compound & space group & theory & result \\
\hline
rhombohedral Tl4CsSb2 & R-3m, No. 166 & r2SCAN+rVV10 & net magnetic moment 0.00 μB/atom \\
orthorhombic CuSiON & Cmce, No. 64 & DFT-HSE06 & net magnetic moment 0.00 μB/atom \\
monoclinic rhodium diarsenide & P21/c, No. 14 & DFT-r2SCAN & formation energy -0.57 eV/atom \\
Sc4SbTe4 & C2/m & the Boltzmann equation for a metal (r2SCAN, scaled by Ziman's formula, with PBEsol's spin-orbit correction) & phonon-limited resistivity at 77 K by Ziman's formula in r2SCAN, with any correction for spin-orbit coupling 5.51 μΩ cm \\